aqueous In(OH)F(H₂O)-NHIn(OH)₂(H₂O) + OH⁻ reaction (In–N cleavage, InN cluster model), 3 further explicit waters, etchant at 1 mol/L, hydrolysis; LC-ωPBE-D3(BJ)/SMD//B3LYP-D4 (remark: this method missed its lab check; includes the metal's uptake of water; the metal may hold too few waters; forms with a further bridge, which can be much lower, were left out); relative Gibbs energy of the pre-reactive complex (25 °C, separated reactants as zero) -43.6 kJ/mol; ΔG_PC relative to isolated reactants (T = 25 °C) -60.6 kJ/mol
HO₂⁻ cleavage of the Si–N bond in Si(NHSiH₃)(NH₂)₂–NH₂ (Si3N4 cluster model) in aqueous solution, without O–O bond scission, 3 further explicit waters, etchant at 1 mol/L, associative path; ωB97M-V/SMD//B3LYP-D4 (remark: this method missed its lab check); relative Gibbs energy of the pre-reactive complex (25 °C, separated reactants as zero) 20.0 kJ/mol; first transition-state free energy referenced to the reactants at infinite separation (silicon–oxygen bond formation, 25 °C) 38.9 kJ/mol; relative Gibbs energy of intermediate 1 (adduct, 25 °C, separated reactants = 0) 35.2 kJ/mol; G(TS2) − G(separated reactants) for H transfer at 25 °C 37.5 kJ/mol; relative Gibbs energy of the adduct INT2 (25 °C, separated reactants as zero) 10.5 kJ/mol; relative Gibbs energy of TS3 (Si-N scission, 25 °C, separated reactants = 0) 10.7 kJ/mol
cleavage of the Ge–O bond by aqueous F⁻ in the Ge(OH)₃-OGe(OH)₃ cluster model of GeO₂, 1 further explicit water, etchant at 1 mol/L, associative path; PBE0-D3(BJ)/SMD//B3LYP-D4 (remark: this method missed its lab check; with so few waters the separated reactants lie too high, so the etchant seems too reactive); relative Gibbs energy of the pre-reactive complex (25 °C, separated reactants as zero) -38.1 kJ/mol; first transition-state free energy referenced to the reactants at infinite separation (germanium–fluorine bond formation, 25 °C) -21.3 kJ/mol; Gibbs free energy of the intermediate (adduct) relative to the separated reactants at 25 °C -41.1 kJ/mol; Gibbs energy at 25 °C of the second transition state, where the germanium–oxygen bond breaks, referenced to infinitely separated reactants 13.1 kJ/mol; ΔG_PC relative to isolated reactants (T = 25 °C) -34.3 kJ/mol
HF₂⁻-mediated aqueous cleavage, with NH₄⁺, of the Si-Si bond of Si(OH)F-Si on a cage edge, in a ten-atom silicon cluster model capped with H mimicking a (100) face, 3 further explicit waters, etchant at 1 mol/L, its parts already together, associative path; LC-ωPBE-D3(BJ)/SMD//B3LYP-D4 (remark: this method missed its lab check); relative Gibbs energy of the pre-reactive complex (25 °C, separated reactants as zero) 14.8 kJ/mol; Gibbs energy change at 25 °C on going from the separated reactants to transition state 1 (Si-F formation accompanied by 2 H transfers) 37.6 kJ/mol; relative Gibbs energy of intermediate 1 (adduct, 25 °C, separated reactants = 0) 16.5 kJ/mol; G(TS2) − G(separated reactants) for the Si–Si bond-breaking step at 25 °C 66.5 kJ/mol; Gibbs free energy change at 25 °C from the separated reactants to the second intermediate, with the bond broken and a new group bonded to the central atom 55.6 kJ/mol; ΔG_PC relative to isolated reactants (T = 25 °C) -90.2 kJ/mol
aqueous-phase rupture of the Si–O linkage in Si(OSiH₃)(OH)F-OSiH₃, a cluster mimicking SiO₂, by HF₂⁻ in the presence of NH₄⁺, 3 further explicit waters, etchant at 1 mol/L, its parts already together, associative path; ωB97M-V/SMD//B3LYP-D4 (remark: this method missed its lab check); relative Gibbs energy of the pre-reactive complex (25 °C, separated reactants as zero) 29.4 kJ/mol; relative Gibbs energy of intermediate 1 (adduct, 25 °C, separated reactants = 0) 16.3 kJ/mol; relative Gibbs energy of the adduct INT2 (25 °C, separated reactants as zero) 29.5 kJ/mol; relative Gibbs energy of TS3 (Si-O scission, 25 °C, separated reactants = 0) 40.9 kJ/mol; ΔG_PC relative to isolated reactants (T = 25 °C) 0.3 kJ/mol
Si–N bond cleavage by F⁻ in the silicon nitride cluster model SiF₃-NHSiH₃ in aqueous solution, 6 further explicit waters, etchant at 1 mol/L, associative path; PBE0-D3(BJ)/SMD//B3LYP-D4 (remark: this method missed its lab check); relative Gibbs energy of the pre-reactive complex (25 °C, separated reactants as zero) 12.7 kJ/mol; first transition-state free energy referenced to the reactants at infinite separation (silicon–fluorine bond formation, 25 °C) 23.6 kJ/mol; relative Gibbs energy of intermediate 1 (adduct, 25 °C, separated reactants = 0) -30.6 kJ/mol; relative free energy of TS2 at 25 °C (Si-O bond formation, separated reactants taken as zero) 4.0 kJ/mol; relative Gibbs energy of the adduct INT2 (25 °C, separated reactants as zero) -3.5 kJ/mol; ΔG‡ for H transfer via TS3 measured from the separated reactants at 25 °C 0.4 kJ/mol
water-induced Si–O bond scission in aqueous Si(OSiH₃)(OH)₂-OSiH₃ (a molecular model of SiO₂), 4 further explicit waters, in pure water, associative path; ωB97M-V/C-PCM//B3LYP-D4 (remark: this method missed its lab check); relative Gibbs energy of the pre-reactive complex (25 °C, separated reactants as zero) 15.5 kJ/mol; first transition-state free energy referenced to the reactants at infinite separation (silicon–oxygen bond formation, 25 °C) 62.1 kJ/mol; relative Gibbs energy of intermediate 1 (adduct, 25 °C, separated reactants = 0) 57.5 kJ/mol; ΔG‡ of TS2 (2 H transfers) measured from the separated reactants at 25 °C 89.2 kJ/mol; relative Gibbs energy of the adduct INT2 (25 °C, separated reactants as zero) 92.1 kJ/mol; Gibbs free energy of the third intermediate (adduct) relative to the separated reactants at 25 °C 72.7 kJ/mol
OH⁻ attack on Si(SiH₃)₃–Cl (molecular model of silicon after a halogen etch) in water with rupture of the Si–Cl bond, 4 further explicit waters, etchant at 1 mol/L, associative path; r2SCAN-D4/SMD//B3LYP-D4 (remark: this method missed its lab check); relative Gibbs energy of the pre-reactive complex (25 °C, separated reactants as zero) 29.2 kJ/mol; Gibbs free energy of the intermediate (adduct) relative to the separated reactants at 25 °C 8.0 kJ/mol; ΔG_PC relative to isolated reactants (T = 25 °C) -77.0 kJ/mol
aqueous cleavage of the Hf-O bond in Hf(OH)₃-OAl(OH)₂(H₂O) (cluster model of doped or mixed HfO₂) by HF₂⁻, 3 further explicit waters, etchant at 1 mol/L, a path on which the metal first binds the new group; PBE0-D3(BJ)/SMD//B3LYP-D4 (remark: this method missed its lab check; includes the metal's uptake of water; the metal may hold too few waters; forms with a further bridge, which can be much lower, were left out); relative Gibbs energy of the pre-reactive complex (25 °C, separated reactants as zero) -66.0 kJ/mol; first transition-state free energy referenced to the reactants at infinite separation (hafnium–fluorine bond formation, 25 °C) -25.1 kJ/mol; relative free energy of TS2 at 25 °C (Hf-F bond formation, separated reactants taken as zero) -58.5 kJ/mol
aqueous reaction Si(OH)₃-CH₃ + H2O (Si–C cleavage, low-k organosilicate cluster model), 2 further explicit waters, in pure water, direct path with no adduct; DLPNO-CCSD(T)/CBS//B3LYP-D4 plus ωB97M-V/SMD solvation (remark: this method missed its lab check); relative Gibbs energy of the pre-reactive complex (25 °C, separated reactants as zero) 16.3 kJ/mol; transition-state Gibbs free energy relative to separated reactants, Si-O formation, Si-C cleavage and 3 H transfers at 25 °C 229.5 kJ/mol; ΔG_PC relative to isolated reactants (T = 25 °C) -75.2 kJ/mol
aqueous-phase rupture of the Si–Ge linkage in SiH₃-GeH₃, a cluster mimicking SiGe, by HF₂⁻ in the presence of NH₄⁺, 3 further explicit waters, etchant at 1 mol/L, its parts already together, associative path; PBE0-D3(BJ)/SMD//B3LYP-D4 (remark: this method missed its lab check); relative Gibbs energy of the pre-reactive complex (25 °C, separated reactants as zero) 27.8 kJ/mol; Gibbs energy change at 25 °C on going from the separated reactants to transition state 1 (Si-F formation accompanied by 2 H transfers) 69.5 kJ/mol; relative Gibbs energy of intermediate 1 (adduct, 25 °C, separated reactants = 0) 58.4 kJ/mol; Gibbs free energy change at 25 °C from the separated reactants to the second intermediate, with the bond broken and a new group bonded to the central atom 82.5 kJ/mol; ΔG‡ for H transfer via TS3 measured from the separated reactants at 25 °C 79.5 kJ/mol; ΔG_PC relative to isolated reactants (T = 25 °C) -39.2 kJ/mol
aqueous cleavage of the Si-N bond of Si(OSi(OH)3)(OH)2-NHSiH3 (a cluster model of nitride with silica on it) by H3PO4 with H3O⁺, 3 further explicit waters, etchant at 1 mol/L, its parts already together, associative path; LC-ωPBE-D3(BJ)/SMD//B3LYP-D4 (remark: this method missed its lab check); relative Gibbs energy of the pre-reactive complex (25 °C, separated reactants as zero) 13.5 kJ/mol; first transition-state free energy referenced to the reactants at infinite separation (silicon–oxygen bond formation, 25 °C) 26.9 kJ/mol; Gibbs free energy of the intermediate (adduct) relative to the separated reactants at 25 °C -2.0 kJ/mol; Gibbs energy at 25 °C of the second transition state, where the silicon–nitrogen bond breaks, referenced to infinitely separated reactants 13.2 kJ/mol; ΔG_PC relative to isolated reactants (T = 25 °C) -47.0 kJ/mol
aqueous oxidation of the Si-H bond of Si-H at a corner of a ten-atom cage cut from silicon and capped with H, as on a (111) face (a cluster model of silicon) by H2SO5, 3 further explicit waters, etchant at 1 mol/L, its parts already together, one-step oxidation; r2SCAN-D4/SMD//B3LYP-D4 (remark: this method missed its lab check); relative Gibbs energy of the pre-reactive complex (25 °C, separated reactants as zero) 28.6 kJ/mol; transition-state Gibbs free energy relative to separated reactants, Si-O and H-O formation, Si-H and O-O cleavage and H transfer at 25 °C 67.7 kJ/mol; ΔG_PC relative to isolated reactants (T = 25 °C) -385.8 kJ/mol
cleavage of the W–O bond by aqueous F⁻ in the WO₂(OH)-OWO₂OH cluster model of WO₃, 6 further explicit waters, etchant at 1 mol/L, a path on which the metal first binds the new group; LC-ωPBE-D3(BJ)/SMD//B3LYP-D4 (remark: this method missed its lab check; includes the metal's uptake of water; the metal may hold too few waters; forms with a further bridge, which can be much lower, were left out); relative Gibbs energy of the pre-reactive complex (25 °C, separated reactants as zero) -82.1 kJ/mol; first transition-state free energy referenced to the reactants at infinite separation (tungsten–fluorine bond formation, 25 °C) -58.4 kJ/mol; G(intermediate) − G(separated reactants) at 25 °C (bond intact, new non-aqua ligand on the metal) -101.0 kJ/mol; Gibbs energy at 25 °C of the second transition state, where the tungsten–oxygen bond breaks, referenced to infinitely separated reactants -58.5 kJ/mol; ΔG_PC relative to isolated reactants (T = 25 °C) -76.5 kJ/mol
wet-chemical Si-H bond oxidation by aqueous PAA (peracetic acid) in a SiH₂(SiH₃)-H cluster representing silicon, 3 further explicit waters, etchant at 1 mol/L, one-step oxidation; DLPNO-CCSD(T)/CBS//B3LYP-D4 plus ωB97M-V/SMD solvation (remark: this method missed its lab check); relative Gibbs energy of the pre-reactive complex (25 °C, separated reactants as zero) 27.3 kJ/mol; transition-state Gibbs free energy relative to separated reactants, Si-O and H-O formation, Si-H and O-O cleavage and H transfer at 25 °C 139.6 kJ/mol; ΔG_PC relative to isolated reactants (T = 25 °C) -398.4 kJ/mol
the aqueous cleavage of the Si-As bond of SiF3-AsH2 (a cluster model of arsenic-doped silicon) by HF, 3 further explicit waters, etchant at 1 mol/L, associative path; PBE0-D3(BJ)/SMD//B3LYP-D4 (remark: this method missed its lab check); relative Gibbs energy of the pre-reactive complex (25 °C, separated reactants as zero) 39.1 kJ/mol; relative Gibbs energy of intermediate 1 (adduct, 25 °C, separated reactants = 0) 10.6 kJ/mol; relative free energy of TS2 at 25 °C (Si-O bond formation, separated reactants taken as zero) 49.9 kJ/mol; relative Gibbs energy of the adduct INT2 (25 °C, separated reactants as zero) 48.2 kJ/mol; Gibbs energy of the third activated complex (breaking of the Si-As bond and transfer of H) minus that of the separated reactants at 25 °C 44.2 kJ/mol
the aqueous cleavage of the Si-O bond of SiF3-OSi(OH)3 (a cluster model of SiO2) by F⁻, 1 further explicit water, etchant at 1 mol/L, associative path; ωB97M-V/SMD//B3LYP-D4 (remark: this method missed its lab check; with so few waters the separated reactants lie too high, so the etchant seems too reactive); relative Gibbs energy of the pre-reactive complex (25 °C, separated reactants as zero) -19.3 kJ/mol; first transition-state free energy referenced to the reactants at infinite separation (silicon–fluorine bond formation, 25 °C) -18.4 kJ/mol; relative Gibbs energy of intermediate 1 (adduct, 25 °C, separated reactants = 0) -76.8 kJ/mol; relative free energy of TS2 at 25 °C (Si-O bond formation, separated reactants taken as zero) -56.7 kJ/mol; relative Gibbs energy of the adduct INT2 (25 °C, separated reactants as zero) -66.6 kJ/mol; Gibbs energy of the third activated complex (breaking of the Si-O bond and transfer of H) minus that of the separated reactants at 25 °C -6.4 kJ/mol
Si–O bond scission in Si(OH)₃-OSi(OSiH₃)₃, a molecular model of SiO₂, via acidic hydrolysis with H₃O⁺ in water, 3 further explicit waters, etchant at 1 mol/L, associative path; r2SCAN-D4/SMD//B3LYP-D4 (remark: this method missed its lab check; probably too high, as the hydronium must stay beside the bond); relative Gibbs energy of the pre-reactive complex (25 °C, separated reactants as zero) 26.7 kJ/mol; Gibbs free energy of the first transition state (Si-O bond formation and H transfer) relative to the separated reactants at 25 °C 83.4 kJ/mol; Gibbs free energy of the intermediate (adduct) relative to the separated reactants at 25 °C 83.0 kJ/mol; ΔG_TS2 (Si-O breaking + H transfer, T = 25 °C, relative to the free reactants) 82.8 kJ/mol; ΔG_PC relative to isolated reactants (T = 25 °C) 47.3 kJ/mol
H₂SO₅-mediated oxidation of the silicon model compound SiH₂(SiH₃)–H at the Si–H bond in aqueous solution, 3 further explicit waters, etchant at 1 mol/L, its parts already together, one-step oxidation; ωB97M-V/C-PCM//B3LYP-D4 (remark: this method missed its lab check); relative Gibbs energy of the pre-reactive complex (25 °C, separated reactants as zero) 33.6 kJ/mol; ΔG_PC relative to isolated reactants (T = 25 °C) -402.1 kJ/mol
aqueous SiF₃-NHBH₂ + HF₂⁻ reaction (Si–N cleavage, SiBN cluster model), 3 further explicit waters, etchant at 1 mol/L, associative path; ωB97M-V/SMD//B3LYP-D4 (remark: this method missed its lab check); relative Gibbs energy of the pre-reactive complex (25 °C, separated reactants as zero) 22.2 kJ/mol; relative Gibbs energy of intermediate 1 (adduct, 25 °C, separated reactants = 0) -21.0 kJ/mol; relative Gibbs energy of the adduct INT2 (25 °C, separated reactants as zero) 28.6 kJ/mol; ΔG_PC relative to isolated reactants (T = 25 °C) -99.0 kJ/mol
splitting of the silicon model compound Si(SiH₃)F₂-SiH₃ at the Si-Si bond by the HF₂⁻ anion in water, 2 further explicit waters, etchant at 1 mol/L, associative path; ωB97M-V/SMD//B3LYP-D4 (remark: this method missed its lab check); relative Gibbs energy of the pre-reactive complex (25 °C, separated reactants as zero) 16.1 kJ/mol; relative Gibbs energy of intermediate 1 (adduct, 25 °C, separated reactants = 0) -4.5 kJ/mol; G(TS2) − G(separated reactants) for the Si–Si bond-breaking step at 25 °C 54.2 kJ/mol; Gibbs free energy change at 25 °C from the separated reactants to the second intermediate, with the bond broken and a new group bonded to the central atom 47.3 kJ/mol; ΔG_PC relative to isolated reactants (T = 25 °C) -145.4 kJ/mol
Si–N bond cleavage by aqueous H₂PO₄⁻ in the silicon nitride cluster model Si(NHSiH₃)₂(NH₂)-NH₂, 3 further explicit waters, etchant at 1 mol/L, associative path; r2SCAN-D4/SMD//B3LYP-D4 (remark: this method missed its lab check); relative Gibbs energy of the pre-reactive complex (25 °C, separated reactants as zero) 12.9 kJ/mol; first transition-state free energy referenced to the reactants at infinite separation (silicon–oxygen bond formation, 25 °C) 31.0 kJ/mol; relative Gibbs energy of intermediate 1 (adduct, 25 °C, separated reactants = 0) -28.5 kJ/mol; relative Gibbs energy of the adduct INT2 (25 °C, separated reactants as zero) -25.8 kJ/mol; G(TS2) − G(separated reactants) for H transfer at 25 °C -25.2 kJ/mol; Gibbs free energy of the third intermediate (adduct) relative to the separated reactants at 25 °C -31.9 kJ/mol
reaction of SiF₃-OPO(OH)₂ (phosphosilicate glass model cluster) with HF₂⁻ in water to break the Si–O bond, 3 further explicit waters, etchant at 1 mol/L, associative path; LC-ωPBE-D3(BJ)/SMD//B3LYP-D4 (remark: this method missed its lab check); relative Gibbs energy of the pre-reactive complex (25 °C, separated reactants as zero) -18.0 kJ/mol
HO₂⁻ cleavage of the Si–N bond in Si(OH)F₂–NHSiH₃ (Si3N4 cluster model) in aqueous solution, without O–O bond scission, 3 further explicit waters, etchant at 1 mol/L, associative path; LC-ωPBE-D3(BJ)/SMD//B3LYP-D4 (remark: this method missed its lab check); relative Gibbs energy of the pre-reactive complex (25 °C, separated reactants as zero) -26.7 kJ/mol; first transition-state free energy referenced to the reactants at infinite separation (silicon–oxygen bond formation, 25 °C) 18.5 kJ/mol; relative Gibbs energy of intermediate 1 (adduct, 25 °C, separated reactants = 0) -31.5 kJ/mol; relative Gibbs energy of the adduct INT2 (25 °C, separated reactants as zero) 0.9 kJ/mol; ΔG‡ for H transfer via TS3 measured from the separated reactants at 25 °C 9.9 kJ/mol; Gibbs free energy of the third intermediate (adduct) relative to the separated reactants at 25 °C 9.4 kJ/mol
the aqueous oxidation of the Ge-Si bond of Ge(SiH3)2(OH)-SiH3 (a cluster model of SiGe) by H2O2 with HF, 3 further explicit waters, etchant at 1 mol/L, its parts already together, multistep oxidation; r2SCAN-D4/SMD//B3LYP-D4 (remark: this method missed its lab check); relative Gibbs energy of the pre-reactive complex (25 °C, separated reactants as zero) 12.3 kJ/mol; first transition-state free energy referenced to the reactants at infinite separation (silicon–fluorine bond formation, 25 °C) 66.3 kJ/mol; free energy of INT1 (bond still intact) relative to isolated reactants at 25 °C 40.5 kJ/mol; Gibbs energy at 25 °C of the second transition state, where the germanium–silicon bond breaks, referenced to infinitely separated reactants 61.1 kJ/mol; G_rel of Int2 (bond cleaved without replacement, T = 25 °C, isolated reactants as zero) 33.1 kJ/mol; Gibbs energy of the third transition state relative to the separated reactants (Ge-O forms, O-O breaks and 3 H transfers, 25 °C) 48.2 kJ/mol
aqueous Si(CH₃)(OH)₂-NHSiH₃ + H₂F₃⁻ reaction (Si–N cleavage, SiCN cluster model), 3 further explicit waters, etchant at 1 mol/L, associative path; PBE0-D3(BJ)/SMD//B3LYP-D4 (remark: this method missed its lab check); relative Gibbs energy of the pre-reactive complex (25 °C, separated reactants as zero) 11.8 kJ/mol; first transition-state free energy referenced to the reactants at infinite separation (silicon–fluorine bond formation, 25 °C) 61.3 kJ/mol; Gibbs free energy of the intermediate (adduct) relative to the separated reactants at 25 °C 10.3 kJ/mol; ΔG_PC relative to isolated reactants (T = 25 °C) -31.8 kJ/mol
cleavage of the Si–O bond by aqueous F⁻ in the SiH₂(GeH₃)-OH cluster model of SiGe, 3 further explicit waters, etchant at 1 mol/L, associative path; r2SCAN-D4/SMD//B3LYP-D4 (remark: this method missed its lab check); relative Gibbs energy of the pre-reactive complex (25 °C, separated reactants as zero) 15.2 kJ/mol; Gibbs free energy of the intermediate (adduct) relative to the separated reactants at 25 °C 31.1 kJ/mol
aqueous-phase oxidation of the silicon–germanium bond in Si(GeH₃)₃-GeH₃ (a model cluster for SiGe) using H₂O₂ as the oxidant along with NH₃, 3 further explicit waters, etchant at 1 mol/L, its parts already together, multistep oxidation; r2SCAN-D4/SMD//B3LYP-D4 (remark: this method missed its lab check); relative Gibbs energy of the pre-reactive complex (25 °C, separated reactants as zero) 28.9 kJ/mol; first transition-state free energy referenced to the reactants at infinite separation (silicon–oxygen bond formation, 25 °C) 62.0 kJ/mol; Gibbs free energy of the intermediate (adduct) relative to the separated reactants at 25 °C 54.1 kJ/mol; G(TS2) − G(separated reactants) at 25 °C (TS2: Ge–O formation, Si–Ge and O–O cleavage) 60.3 kJ/mol; ΔG_PC relative to isolated reactants (T = 25 °C) -371.5 kJ/mol
aqueous cleavage of the Si-H bond of Si(CH3)3-H (a cluster model of hydrogen-rich SiC or SiCO) by HF, 3 further explicit waters, etchant at 1 mol/L, direct path with no adduct; DLPNO-CCSD(T)/CBS//B3LYP-D4 plus ωB97M-V/SMD solvation (remark: this method missed its lab check); relative Gibbs energy of the pre-reactive complex (25 °C, separated reactants as zero) 27.7 kJ/mol; activation free energy ΔG‡ for Si–H scission with Si–F bond formation and 4 H transfers at 25 °C (referenced to infinitely separated reactants) 141.8 kJ/mol; ΔG_PC relative to isolated reactants (T = 25 °C) -78.8 kJ/mol
aqueous cleavage of the In-O bond of In(OH)2(H2O)-OGa(OH)2(H2O) (a cluster model of an oxide of In, Ga, Zn or Sn, such as IGZO or ITO) by oxalic acid, 3 further explicit waters, etchant at 1 mol/L, a path on which the metal first binds the new group; ωB97M-V/SMD//B3LYP-D4 (remark: this method missed its lab check; includes the metal's uptake of water; the metal may hold too few waters; forms with a further bridge, which can be much lower, were left out); relative Gibbs energy of the pre-reactive complex (25 °C, separated reactants as zero) -71.3 kJ/mol; Gibbs free energy of the first transition state (In-O bond formation and H transfer) relative to the separated reactants at 25 °C -12.3 kJ/mol; Gibbs energy change at 25 °C from the separated reactants to the first intermediate (bond uncleaved, metal bearing a new group other than water) -97.1 kJ/mol; relative free energy of TS2 at 25 °C (In-O bond formation, separated reactants taken as zero) -59.8 kJ/mol; relative Gibbs energy of TS3 (In-O scission, 25 °C, separated reactants = 0) -62.8 kJ/mol
oxidation of the germanium–hydrogen bond of GeH₃-H with H₂SO₅ in aqueous medium, 3 further explicit waters, etchant at 1 mol/L, its parts already together, one-step oxidation; r2SCAN-D4/SMD//B3LYP-D4 (remark: this method missed its lab check); relative Gibbs energy of the pre-reactive complex (25 °C, separated reactants as zero) 28.2 kJ/mol; transition-state Gibbs free energy relative to separated reactants, Ge-O and H-O formation, Ge-H and O-O cleavage and H transfer at 25 °C 65.8 kJ/mol; ΔG_PC relative to isolated reactants (T = 25 °C) -358.8 kJ/mol
aqueous hydrolytic cleavage of the Si–Si bond of SiH₃–SiH₃ by water, a molecular cluster model of silicon, 6 further explicit waters, in pure water, associative path; LC-ωPBE-D3(BJ)/SMD//B3LYP-D4 (remark: this method missed its lab check); relative Gibbs energy of the pre-reactive complex (25 °C, separated reactants as zero) 21.3 kJ/mol; Gibbs energy change at 25 °C on going from the separated reactants to transition state 1 (Si-O formation accompanied by 2 H transfers) 108.1 kJ/mol; relative Gibbs energy of intermediate 1 (adduct, 25 °C, separated reactants = 0) 103.3 kJ/mol; G(TS2) − G(separated reactants) for the Si–Si bond-breaking step at 25 °C 130.4 kJ/mol; Gibbs free energy change at 25 °C from the separated reactants to the second intermediate, with the bond broken and a new group bonded to the central atom 115.4 kJ/mol; ΔG‡ for H transfer via TS3 measured from the separated reactants at 25 °C 113.5 kJ/mol